Relaxed structures from a DFT study of perovskite BaTiO3 with 1 In for Ti and 1 Nb for Ti in 8 formula units; lowest arrangement found, stress-free

They can include metastable forms, forms that only their symmetry keeps from distorting, and reference structures, such as a clean host or a free molecule. Many lattices were held, and may come from another functional. Learned potentials proposed many of the starting structures, and made any amorphous part.

A crystal, started in the perovskite structure (Ba8InNbTi6O24), loosely relaxed in PBEsol with the lattice free:
{"group": "Cm", "cell": {"a": 11.398, "b": 11.374, "c": 8.079, "beta": 90.15}, "sites": [["Ba", "2a", 0.0001, 0, 0.998], ["Ba", "2a", 0.0056, 0.5, 0.4923], ["Ba", "2a", 0.0057, 0.5, 0.0001], ["Ba", "2a", 0.4994, 0.5, 0.4939], ["Ba", "4b", 0.2522, 0.2533, 0.493], ["Ba", "4b", 0.2532, 0.253, 0.999], ["In", "2a", 0.2498, 0.5, 0.7501], ["Nb", "2a", 0.253, 0, 0.7443], ["O", "2a", 0.2465, 0.5, 0.4858], ["O", "2a", 0.2466, 0.5, 0.0166], ["O", "2a", 0.2474, 0, 0.5031], ["O", "2a", 0.2477, 0, 0.0024], ["O", "4b", 0.1159, 0.3673, 0.7542], ["O", "4b", 0.1191, 0.3713, 0.252], ["O", "4b", 0.1208, 0.1257, 0.2524], ["O", "4b", 0.1251, 0.1241, 0.7512], ["O", "4b", 0.3682, 0.1218, 0.2523], ["O", "4b", 0.3721, 0.3758, 0.2521], ["O", "4b", 0.3723, 0.1232, 0.7515], ["O", "4b", 0.382, 0.3668, 0.7541], ["O", "4b", 0.498, 0.2501, 0.0102], ["O", "4b", 0.4981, 0.2501, 0.505], ["Ti", "2a", 0.2598, 0, 0.2425], ["Ti", "2a", 0.2613, 0.5, 0.2496], ["Ti", "4b", 0.0025, 0.2476, 0.7348], ["Ti", "4b", 0.0104, 0.2481, 0.2376]]}

A crystal, started in the perovskite structure (8 Ba, 1 In, 1 Nb, 24 O and 6 Ti atoms), loosely relaxed in PBEsol with the lattice free:
40
Lattice="8.0133 -0.0009 -0.0022 -0.0009 8.1502 0.013 -0.0021 0.013 8.0376" pbc="T T T"
Ba 0.004 0.001 0.04
Ba 4.049 0.01 0.033
Ba 4.041 4.14 0.047
Ba 7.999 4.142 0.048
O 1.993 6.064 0.118
O 0.068 1.997 1.98
O 4.077 1.997 1.977
O 2.031 3.952 1.999
O 6.03 3.984 1.986
O 4.015 6.095 1.993
O 7.97 6.093 1.991
Ti 2.087 6.251 2.011
O 2.034 8.108 2.007
O 6.032 8.09 1.991
Ti 1.947 2.135 2.052
Ti 5.954 2.127 2.087
Ti 6.076 6.228 2.075
O 6.046 2.002 3.949
O 1.992 6.066 3.885
O 6.012 6.099 3.944
Ba 4.052 0.013 4.01
Ba 8.011 0.007 4.006
O 2.04 2.013 3.984
Ba 4.043 4.146 4.01
Ba 7.989 4.144 4.007
O 2.028 0.09 6.001
O 0.023 2.015 5.998
O 4.044 2.015 5.998
O 2.027 3.965 6.005
O 6.029 3.959 6.01
In 2.013 6.112 6.026
O 4.14 6.07 5.994
O 7.898 6.068 5.995
O 6.028 8.115 6.02
Nb 2.012 2.041 6.057
Ti 6.016 2.141 6.113
Ti 6.021 6.258 6.115
O 2.039 2.019 8.017
O 6.046 2.009 7.975
O 6.01 6.107 8.016

A crystal, started in the perovskite structure (Ba8InNbTi6O24), relaxed in PBEsol with the lattice free:
{"group": "Cm", "cell": {"a": 11.365, "b": 11.35, "c": 8.142, "beta": 90.23}, "sites": [["Ba", "2a", 0.0003, 0, 0.5026], ["Ba", "2a", 0.0011, 0, 0.0098], ["Ba", "2a", 0.4946, 0, 0.0103], ["Ba", "2a", 0.4951, 0, 0.5031], ["Ba", "4b", 0.2471, 0.247, 0.5025], ["Ba", "4b", 0.2471, 0.2463, 0.01], ["In", "2a", 0.2503, 0.5, 0.2509], ["Nb", "2a", 0.2463, 0.5, 0.7514], ["O", "2a", 0.252, 0.5, 0.512], ["O", "2a", 0.2521, 0.5, 0.9877], ["O", "2a", 0.2524, 0, 0.9911], ["O", "2a", 0.2526, 0, 0.4948], ["O", "4b", 0.0011, 0.2496, 0.497], ["O", "4b", 0.0013, 0.2495, 0.9871], ["O", "4b", 0.1196, 0.3657, 0.2463], ["O", "4b", 0.1271, 0.3744, 0.7484], ["O", "4b", 0.1301, 0.1227, 0.7471], ["O", "4b", 0.1305, 0.1215, 0.2497], ["O", "4b", 0.3772, 0.1252, 0.25], ["O", "4b", 0.3779, 0.3747, 0.7484], ["O", "4b", 0.3798, 0.127, 0.7472], ["O", "4b", 0.3852, 0.3687, 0.2458], ["Ti", "2a", 0.2398, 0, 0.7626], ["Ti", "2a", 0.2422, 0, 0.2656], ["Ti", "4b", 0.4919, 0.2471, 0.7635], ["Ti", "4b", 0.4948, 0.2449, 0.2685]]}

A crystal, started in the perovskite structure (Ba8InNbTi6O24), relaxed in r2SCAN+rVV10 with the lattice free:
{"group": "Cm", "cell": {"a": 11.403, "b": 11.387, "c": 8.167, "beta": 90.24}, "sites": [["Ba", "2a", 0.0003, 0, 0.5022], ["Ba", "2a", 0.0011, 0, 0.0093], ["Ba", "2a", 0.4949, 0, 0.0097], ["Ba", "2a", 0.4955, 0, 0.5025], ["Ba", "4b", 0.2473, 0.2465, 0.0095], ["Ba", "4b", 0.2473, 0.2473, 0.5021], ["In", "2a", 0.2503, 0.5, 0.251], ["Nb", "2a", 0.2459, 0.5, 0.7515], ["O", "2a", 0.2518, 0.5, 0.5123], ["O", "2a", 0.252, 0.5, 0.9878], ["O", "2a", 0.2524, 0, 0.9904], ["O", "2a", 0.2525, 0, 0.4943], ["O", "4b", 0.001, 0.2496, 0.4965], ["O", "4b", 0.0012, 0.2495, 0.9864], ["O", "4b", 0.1195, 0.366, 0.2469], ["O", "4b", 0.1273, 0.3747, 0.7488], ["O", "4b", 0.1302, 0.1224, 0.7474], ["O", "4b", 0.1308, 0.1212, 0.2499], ["O", "4b", 0.3775, 0.1256, 0.2502], ["O", "4b", 0.3778, 0.3745, 0.7488], ["O", "4b", 0.38, 0.1274, 0.7475], ["O", "4b", 0.3849, 0.3686, 0.2465], ["Ti", "2a", 0.2395, 0, 0.7626], ["Ti", "2a", 0.2419, 0, 0.2658], ["Ti", "4b", 0.4915, 0.2473, 0.7636], ["Ti", "4b", 0.4946, 0.2447, 0.2687]]}

A crystal, started in the perovskite structure (Ba8InNbTi6O24), relaxed in LDA with the lattice free:
{"group": "Cm", "cell": {"a": 11.256, "b": 11.249, "c": 8.043, "beta": 90.14}, "sites": [["Ba", "2a", 0.0012, 0, 0.5017], ["Ba", "2a", 0.0018, 0, 0.009], ["Ba", "2a", 0.4951, 0, 0.0095], ["Ba", "2a", 0.4955, 0, 0.5022], ["Ba", "4b", 0.2479, 0.2469, 0.5018], ["Ba", "4b", 0.2479, 0.2463, 0.0092], ["In", "2a", 0.2502, 0.5, 0.2508], ["Nb", "2a", 0.2481, 0.5, 0.7513], ["O", "2a", 0.251, 0.5, 0.5112], ["O", "2a", 0.2511, 0.5, 0.9888], ["O", "2a", 0.252, 0, 0.9933], ["O", "2a", 0.2522, 0, 0.4962], ["O", "4b", 0.0008, 0.2494, 0.4984], ["O", "4b", 0.001, 0.2494, 0.9893], ["O", "4b", 0.1192, 0.3661, 0.2466], ["O", "4b", 0.126, 0.3738, 0.7488], ["O", "4b", 0.1291, 0.1231, 0.7479], ["O", "4b", 0.1294, 0.1221, 0.2499], ["O", "4b", 0.3763, 0.1249, 0.2501], ["O", "4b", 0.3773, 0.3748, 0.7488], ["O", "4b", 0.3787, 0.1265, 0.7479], ["O", "4b", 0.3845, 0.3686, 0.2462], ["Ti", "2a", 0.2414, 0, 0.7609], ["Ti", "2a", 0.244, 0, 0.2631], ["Ti", "4b", 0.494, 0.2467, 0.7622], ["Ti", "4b", 0.496, 0.2462, 0.2664]]}
